First-principles data

| compound | space group | system | method | remark | activation energy for migration under hydrostatic strain, volume change -1.5% [eV] | activation energy for migration under hydrostatic strain, volume change +1.5% [eV] | diffusion barrier with -2% equibiaxial strain applied in the (001) plane (most favourable orientation) [eV] | diffusion barrier with +2% equibiaxial strain applied in the (001) plane (most favourable orientation) [eV] | Em under [110] uniaxial stress at -1% strain (most favourable orientation) [eV] | Em under [110] uniaxial stress at +1% strain (most favourable orientation) [eV] |
|---|---|---|---|---|---|---|---|---|---|---|
| cubic boron monoarsenide | F4̄3m | Crᵢ migration, path: the lowest for long-range travel, charge +1 | r²SCAN | not checked against measurements | 1.766 | 1.634 | 1.833 | 1.562 | 1.692 | 1.629 |